## CaPdAu11 (C2/m, no. 12)
r²SCAN results
unscreened free-carrier plasma energy ħω_p: 5.37 eV
lowest bare plasma energy over all polarisations: 4.27 eV
plasmonic quality factor −ε1/ε2 at 633 nm: 0.68
percentage of solar radiation absorbed by an opaque slab: 33 %
T_vis of a 10 nm film: 35 %
hyperbolic window width: 0.00 eV

## Ba3Pd4Ag2 (C2/m, no. 12)
r²SCAN results
unscreened free-carrier plasma energy ħω_p: 3.00 eV
lowest bare plasma energy over all polarisations: 2.40 eV
lowest plasmon energy ħω_pl: 6.41 eV
percentage of solar radiation absorbed by an opaque slab: 51 %
T_vis of a 10 nm film: 39 %
hyperbolic window width: 0.00 eV